Computed values

formula	case	method	remark	formation energy of the most stable site plus percolation barrier for migration, charge +2 [eV]
an O vacancy in amorphous InGaZnO4	168-atom sample no. 4, Fermi level at the conduction band minimum, against ½O2	r2SCAN	a learned potential made the glass; not checked against measurements	3.60